Calculated properties

| compound | space group | system | method | remark | result |
|---|---|---|---|---|---|
| rs-AlN with 8.33 cation% In and 8.33 cation% Lu | - | σ = 0, single SQS configuration, Al₄₀In₄Lu₄N₄₈ | DFT-PBEsol | not checked against measurements | unit-cell dimension a 4.182 Å |
| zinc-blende GaP | F-43m | interstitial Sb, in the lowest form on its migration path | hybrid DFT (HSE06) | a rival form or path lies close; not checked against measurements | minimum principal component of the elastic dipole tensor, charge state -1, Fermi level at the valence band maximum (positive for expansion) 15.6 eV; intermediate principal value of the elastic dipole tensor (positive = expansive) for charge state -1, Fermi level at the VBM 18.5 eV; most positive principal value of the elastic dipole tensor for charge state -1, Fermi level pinned at the VBM (positive for an expansive defect) 26.4 eV |
| the reaction MoBr4* → MoBr3* + Br* on Mo(110) precovered with 7.1 CH3 per nm² | - | 1.12 nm² cell | r²SCAN+rVV10//rev-vdW-DF2 | the same calculation in rev-vdW-DF2 missed its lab check on clean surfaces' barriers | energy barrier for the surface reaction from the adsorbed initial state 0.42 eV; TS energy vs. gas-phase reactant -1.34 eV |
| gas-phase dissociative ionization e⁻ + SbH(iPr)2 → Sb(iPr)2⁺ + H + 2 e⁻ | - | - | PBE0-D3(BJ)//ωB97X-D3(BJ) | not checked against measurements | reaction threshold energy from thermochemistry at 0 K 9.77 eV |
| clean (001)-oriented C54 TiSi₂ surface | - | surface Ti atom (bonded to 8 Si, and to Cl and Al of the adsorbate; 0.1 Å above the adsorbate-free surface's top heavy atom) beside reacted AlMeCl2 (inserted into a surface bond), surface coverage 0.64 nm⁻² | PBEsol ΔSCF on r²SCAN+rVV10 geometries | its lab check passed, but had no case like this; the thin slab distorts; the surface is metastable, as it has a lower form; its calibration, in a metal, may not carry over; other products may be lower | Ti 2p3/2 BE (vs. EF, one-point calibration to experiment) 454.10 eV |
| gaseous SbCl2(OSiMe3) | - | name: dichloro(trimethylsiloxo)antimony | G0W0@ωB97X-D3(BJ)//ωB97X-D3(BJ) | - | binding energy of the occupied level numbered 1 from the HOMO, degenerate sets counted once 10.5 eV |
| the aqueous cleavage of the Ge-Ge bond of Ge(OGeH3)2(GeH3)-GeH3 (a cluster model of germanium under its native oxide) by OH⁻ | - | 3 further explicit waters, etchant at 1 mol/L, associative path | ωB97M-V/SMD//B3LYP-D4 | this method missed its lab check; ωB97M-V's barriers for Ge and SiGe are far above those from measured etch rates | ΔE‡_elec(gas) contribution to ΔG‡ (25 °C) -70.6 kJ mol⁻¹; solvation part of ΔG_act (continuum model, T = 25 °C) 80.2 kJ mol⁻¹; ΔZPE term of the free-energy barrier ΔG‡ at 25 °C 1.3 kJ mol⁻¹; thermal enthalpy contribution to the Gibbs free energy of activation at 25 °C -3.2 kJ mol⁻¹; −TΔS contribution to ΔG‡ at 25 °C 64.2 kJ mol⁻¹ |
| additional Ti atom in carbon-doped oxide (SiCOH) with one methyl per Si atom | - | charge state q = 0, arithmetic mean over cells | DFT (r2SCAN) | not checked against measurements; the glass is a bond-switching model; a saddle is unconfirmed; an electronic state is unsure; a lower path may be missing; charge or spin leaves the guest in some cells | Em (10 Å, from lowest-energy site) 4.12 eV |
| Si DB backed by three C atoms near the interface of SiO₂ with the polar faces of 4H-SiC, interface model 3 | - | 0.6 Å into the 4H-SiC from interface 1, the Si face, (0001), of 4H-SiC against SiO2, total charge 0, reaction: Si• + HF → Si-F + H | DFT (r2SCAN) | one path at one site in one model; not checked against measurements | reaction energy from isolated reactants to isolated products -0.64 eV |
| CH₃* on N(CH₃)₂-precovered Si-terminated t-MoSi₂(112) (4.0 N(CH₃)₂ per nm²) | - | 1.24 nm² surface supercell | r²SCAN+rVV10//rev-vdW-DF2 | the same calculation in rev-vdW-DF2 missed its lab check on clean surfaces | energy of adsorption (negative = exothermic) -2.34 eV; ΔE_ads relative to the clean surface (positive = weaker adsorption) 0.46 eV |
| aqueous conversion of [Hg(C5H7O2)(OH)(H2O)] (T-shaped, singlet, ligand bound by 1 C) to [Hg(C5H7O2)(OH)] (linear, singlet, ligand bound by 1 C) | - | balanced by liquid water; ligand, in any protonation state: acetylacetonate | ωB97M-V/SMD//B3LYP-D4 with 12 explicit outer waters and a learned potential's vibrations | not checked against measurements; unsure by about 10 kJ/mol | ΔG⦵ at 25 °C 0.0 kJ mol⁻¹ |
| free-standing wurtzite (P6_3mc) GaN(0001) slab with 6 cation layers | - | (2×2) cell, NH₂⁻(ads) on the (+) face, H⁺(ads) on the (−) face, 1 of each per 35 Å² | r²SCAN+rVV10 | not checked against measurements; unsure, as the film's gap is nearly or fully closed in r2SCAN+rVV10; without spin, though a triplet is lower in r2SCAN+rVV10; it may have no barrier to the lower form; sensitive to the arrangement of H; only metastable | vacuum-level shift on going from the negatively to the positively polarised face -2.54 eV |
| the aqueous cleavage of the Ge-Si bond of GeH3-SiH3 (a cluster model of SiGe) by acid hydrolysis with H3O⁺ | - | 3 further explicit waters, etchant at 1 mol/L, direct path with no adduct | ωB97M-V/SMD//B3LYP-D4 | this method missed its lab check | ΔG of the reactant complex vs. separated reactants (25 °C) 33.2 kJ mol⁻¹; Gibbs energy at 25 °C of the activated complex (formation of Ge–O, rupture of Ge–Si, 2 hydrogen transfers) taking the separated reactants as zero 203.7 kJ mol⁻¹; ΔG of the product complex vs. separated reactants (25 °C) 24.2 kJ mol⁻¹ |
| α-cristobalite SiO₂(101) slab bearing 4.9 single silanols (≡Si-OH) per square nanometer of surface | - | band of the symmetric Si-C stretch of CH3 bonded to Si (mixed with the symmetric Si-O stretch of O bonded to two Si; one mode per cell) at the reacting site before the step O-SiMe3* + Sn(NMe2)4 → O-Sn(NMe2)3* + SiMe3(NMe2) (earlier: SiMe3(NMe2) binds at O-H and loses NMe2 as HNMe2), 1.6 nm² supercell | DFT-PBEsol | - | mean bond distance of the stretching bonds 1.864 Å |
| β-Si₃N₄(0001) with NH₂ and NH coverages of 6.0 and 6.0 nm⁻² | - | band of the Si-N stretch of NH2 bonded to Hf and Si (4 modes per cell) at the reacting site after the step N-H* + HfCl4 → N-HfCl3* + HCl, 1.5 nm² supercell | rev-vdW-DF2 | not checked against measurements; the product may have lower forms | IR intensity per cell with the field normal to the surface 160 km/mol |
| substitutional hafnium (Hf_In) near the interface in an amorphous HfO₂-on-In₃GaZn₂O₈ stack, both layers amorphous | - | 4.6 Å from interface 1 in a-In₃GaZn₂O₈, coordinated by 6 O | HISS | one site in one model; shallow levels aren't counted | most stable charge state over the full EF range of the a-In₃GaZn₂O₈ bandgap 1 e |